monoclinic In2PAs (Cm, monoclinic)
functional: PBE
volume: 28.0 Å³/atom

orthorhombic WIrO4(100) slab (Cmmm, orthorhombic), slab thickness = 6.6 Å
functional: PBE
surface energy: 1.39 J/m2

WMo (Cmmm), (100) surface, 7.8 Å film
functional: PBE
remark: doubtful: it includes the strain energy of another functional's geometry
surface energy: 3.87 J/m2

monoclinic W2MoS6 (Cm, monoclinic), 2D slab, number of layers: 2
functional: HSE06@PBE
remark: doubtful
electron affinity: 3.66 eV

Al6AgAu (P4/mmm)
functional: WC
remark: doubtful: it includes the strain energy of another functional's geometry
energy of mixing from Al3Ag and Al3Au in the Pm-3m structure: 2.108 meV/atom

cubic Ba2TiSnO6 (Fm-3m, cubic), neutral tin-on-titanium antisite, relative to the pure elements, supercell of 40 atoms
functional: r2SCAN+D3(BJ)-ATM
formation energy: 4.82 eV

monoclinic Pb5S4Te(110) slab (C2/m, monoclinic), slab thickness = 8.2 Å
functional: PBE
surface energy: 0.29 J/m2

gamma-GaSe (R3m, rhombohedral), 2D slab, number of layers: 1
functional: r2SCAN+D3(BJ)
ionization potential: 6.15 eV
lab value: GaSe (phase not stated): ionisation energy = 5.4 eV

hexagonal CoNi(11-20) slab (P-6m2, hexagonal), slab thickness = 4.9 Å
functional: PBEsol
density of states within about 0.2 eV of the Fermi level: 1.430 states/eV per atom
spin polarisation near the Fermi level: -76.06 %
largest spin moment on one atom: 1.978 μB

Ga2TeSe (P-3m1), neutral Ga vacancy (next to 1 Ga and 3 Te), 32-atom cell
functional: PBE+D3(BJ)
mean outward shift of the defect site's first shell of neighbours: -0.290 Å
largest shift of a host atom: 1.391 Å

orthorhombic Li2HOI(001) slab (Pnma, orthorhombic), slab thickness = 9.7 Å
functional: r2SCAN
calculated band gap: 4.39 eV

Ga2NAs (P3m1), (11-20) surface, 5.4 Å film
functional: PET-OMAD-S (machine-learned potential)
surface energy: 0.39 J/m2

trigonal CaCd2As2(11-20) slab (P-3m1, trigonal), slab thickness = 6.7 Å
functional: PW91
remark: doubtful: it includes the strain energy of another functional's geometry
surface energy: 0.64 J/m2

hexagonal Nb4AlC3 (P63/mmc, hexagonal)
functional: r2SCAN
lattice constant a: 3.142 Å
lattice constant c: 24.26 Å
lab value: a = 3.12, c = 24.12 Å (MAX phase)

body-centered cubic Nb(111) slab, slab thickness = 7.6 Å
functional: optB88-vdW
remark: doubtful: it includes the strain energy of another functional's geometry
surface energy: 2.52 J/m2
lab value: Nb (Im-3m): mean surface energy = 2.1 J/m² (high temperature, printed temperature unit doubtful)

orthorhombic Ti2MoSi6(001) slab (C222, orthorhombic), slab thickness = 19.4 Å
functional: PET-MAD-S 1.6 (machine-learned potential)
surface energy: 1.93 J/m2

chalcopyrite MgSiP2(110) slab, slab thickness = 4.1 Å
functional: PBEsol
surface energy: 0.75 J/m2

monoclinic HfTiO4 (P21/m, monoclinic), phosphorus atom occupying an oxygen lattice site (next to 1 Ti), substituted fraction x = 1/32
functional: MACE-MPA-0+D3(BJ) (machine-learned potential)
substitution energy: 6.80 eV

monoclinic ZrTiO4(001) slab (P21, monoclinic), slab thickness = 10.3 Å
functional: r2SCAN
ionization potential: 4.43 eV

rhombohedral NiClI (R3m, rhombohedral)
functional: LDA
shear modulus (Hill average): 16.02 GPa
Young's modulus (Hill average): 40.94 GPa
elastic constant C11: 87.44 GPa
elastic constant C12: 25.23 GPa
elastic constant C13: 12.69 GPa
elastic constant C33: 33.79 GPa

orthorhombic WCu (Cmme, orthorhombic)
functional: LDA
lattice constant a: 3.226 Å
lattice constant b: 4.124 Å
lattice constant c: 8.069 Å
density: 15.31 g/cm³
mean distance to the nearest neighbour: 2.501 Å
shortest distance between two atoms: 2.423 Å

GeSi9 (R3m), Ga substituting for Ge, 1 in 4
functional: PBEsol
substitution energy: 0.62 eV

MnP-type PdSi(100) slab, slab thickness = 8.3 Å
functional: PBE
work function: 4.84 eV

BaSr3 (Fm-3m), neutral Ba-on-Sr antisite (next to 4 Ba and 4 Sr), 32-atom cell
functional: r2SCAN
mean outward shift of the defect site's first shell of neighbours: 0.016 Å
largest shift of a host atom: 0.025 Å